Computed values

Calculations on Fd-3m La2Hf2O7(110) on Fm-3m Rh(110) with r2SCAN+rVV10 (remark: this method missed its lab check) yield an optical dielectric constant of the film along the surface normal of 4.33. With r2SCAN+rVV10, we obtain for orthorhombic YAlO3 (110)/hexagonal Ru (0001) (remark: this method missed its lab check) an optical dielectric constant of the film along the surface normal of 3.87. Calculations on hexagonal BN (0001)/monolayer SnS2 with r2SCAN+rVV10 (remark: this method missed its lab check) yield an optical dielectric constant of the film along the surface normal of 2.73. With r2SCAN+rVV10, we obtain for rhombohedral AlF3 (01-12)/fcc Ni (100) (remark: this method missed its lab check) an optical dielectric constant of the film along the surface normal of 1.98. With r2SCAN+rVV10, we obtain for tetragonal LaOCl (001)/face-centered cubic Ag (100) (remark: this method missed its lab check) an optical dielectric constant of the film along the surface normal of 3.94. Calculations on orthorhombic Si2N2O (110)/bcc Mo (100) with r2SCAN+rVV10 (remark: this method missed its lab check) yield an optical dielectric constant of the film along the surface normal of 3.20. Calculations on triclinic HfZrO4 (001)/bcc Nb (100) with r2SCAN+rVV10 (remark: this method missed its lab check) yield an optical dielectric constant of the film along the surface normal of 4.52. Calculations on P4/nmm LaOF(100) on Im-3m Nb(110) with r2SCAN+rVV10 (remark: this method missed its lab check) yield an optical dielectric constant of the film along the surface normal of 3.55. Calculations on orthorhombic PbZrO3 (001) (distorted by relaxation)/cubic Fe (100) with r2SCAN+rVV10 (remark: this method missed its lab check) yield an optical dielectric constant of the film along the surface normal of 5.73. With r2SCAN+rVV10, we obtain for cubic SrTiO3 (100)/hexagonal WN (10-10) (remark: carriers leaked into the film; this method missed its lab check) an optical dielectric constant of the film along the surface normal of 5.63. Calculations on tetragonal BaTiO3 (100) (distorted by relaxation)/hexagonal WC (10-10) with r2SCAN+rVV10 (remark: this method missed its lab check) yield an optical dielectric constant of the film along the surface normal of 5.77. Calculations on epitaxial SrHfO3/Ge (001), with 4 added O atoms with r2SCAN+rVV10 (remark: not checked against measurements) yield an optical dielectric constant of the film along the surface normal of 4.22.